Simulation summary

At the RPBE-D3//r2SCAN+rVV10 level, XeF2 on amorphous Si3N4 (4.3 NH2 and 4.3 NH per nm²) (0.86 intact molecules per nm²) (remark: not checked against measurements; one small patch, and a learned potential made the glass; the surface is metastable, as it has a lower form; at best metastable, as a reacted form is lower in r2SCAN+rVV10) shows an adsorption energy (negative if bound) of -0.44 eV.
According to RPA+rSE@PBEsol//r2SCAN+rVV10, AlMe2Cl adsorbed on chlorinated monoclinic HfO2(-111), with 2.3 terminal Cl and 6.9 bridging Cl per nm² (0.76 intact molecules per nm²) (remark: not checked against measurements; counts from the monomer, though the vapour can be largely dimers) has an adsorption energy (negative if bound) of -0.78 eV.
According to RPBE, AsH3 adsorbed on Ru(0001), with a full layer of H in fcc hollows (coverage 0.99 per nm², intact) (remark: not checked against measurements) has an adsorption energy (negative if bound) of 0.32 eV.
At the HSE06-D3//r2SCAN+rVV10 level, HCl on hydroxylated α-quartz SiO2(0001) with 9.7 geminal (Q2) silanols per nm² (0.70 intact molecules per nm²) (remark: the same calculation in r2SCAN+rVV10 missed its lab check) shows an adsorption energy (negative if bound) of -0.33 eV.
At the RPA+rSE@PBEsol//r2SCAN+rVV10 level, adsorbed ZrCl4 on Si(111):H with every surface Si site bearing one H (0.87 intact molecules per nm²) (remark: not checked against measurements) shows an adsorption energy (negative if bound) of -0.42 eV.
At the RPBE-D3//r2SCAN+rVV10 level, HfCl4 adsorbed on hydroxylated α-Al2O3(1-102), with 4.1 terminal OH and 4.1 bridging OH per nm² (coverage 0.82 per nm², intact) (remark: not checked against measurements; a bond of the surface opens) shows an adsorption energy (negative if bound) of -2.57 eV.
According to rev-vdW-DF2//r2SCAN+rVV10, CO2 adsorbed on bare monoclinic ZrO2(-111) (coverage 0.75 per nm², intact) has an adsorption energy (negative if bound) of -1.07 eV.
According to vdW-DF2, GaEt3 adsorbed on Mo(110), with half a layer of O in threefold hollows (2×1) (0.89 intact molecules per nm²) (remark: not checked against measurements; at best metastable, as a reacted form is lower in r2SCAN+rVV10) has an adsorption energy (negative if bound) of -0.90 eV.
According to HSE06-D3//r2SCAN+rVV10, AsH3 adsorbed on bare rutile SnO2(110) (coverage 0.78 per nm², intact) (remark: not checked against measurements; depends on the slab's thickness; at best metastable, as a reacted form is lower in r2SCAN+rVV10) has an adsorption energy (negative if bound) of -1.26 eV.
According to rev-vdW-DF2, benzaldehyde adsorbed on bare θ-TaN(0001), ending in Ta (1.12 intact molecules per nm²) (remark: the same calculation in r2SCAN+rVV10 missed its lab check; the surface is metastable, as it has a lower form) has an adsorption energy (negative if bound) of -5.48 eV.
At the r2SCAN+rVV10//rev-vdW-DF2 level, SiH3N(C(CH3)(NCH(CH3)2))(CH(CH3)2) adsorbed on Co/Si-terminated CoSi2(110) (remark: the same calculation in rev-vdW-DF2 missed its lab check; some starts fell apart, so it may be short-lived) shows an adsorption energy (negative if bound) of -0.80 eV and a formation energy (against CH4(g), NH3(g), SiH4(g) and H2(g)) of 6.60 eV.
At the r2SCAN+rVV10 level, tBuCOOH adsorbed on TiN(111), with a full layer of O in the places of the next N (1.08 intact molecules per nm²) (remark: not checked against measurements; an idealized termination; at best metastable, as a reacted form is lower in r2SCAN+rVV10; a bond of the surface opens) shows an adsorption energy (negative if bound) of -0.95 eV.
According to r2SCAN+rVV10//rev-vdW-DF2, an Al(CH3)BrCl adsorbate on γ-phase TiAl(110) with Al termination (remark: the same calculation in rev-vdW-DF2 missed its lab check; the slab's lower magnetic state isn't used) has an adsorption energy (negative if bound) of -1.90 eV and a formation energy (against Al(s), HBr(g), CH4(g), HCl(g) and H2(g)) of -3.44 eV.
According to RPBE-D3//r2SCAN+rVV10, SiH3(NMe2) adsorbed on bare In0.5Ga0.5As(110) (coverage 0.69 per nm², intact) (remark: the same calculation in r2SCAN+rVV10 missed its lab check; the alloy is an ordered stand-in) has an adsorption energy (negative if bound) of -0.72 eV.
At the rev-vdW-DF2//r2SCAN+rVV10 level, acetic acid adsorbed on bare anatase TiO2(101) (coverage 0.86 per nm², intact) shows an adsorption energy (negative if bound) of -1.18 eV.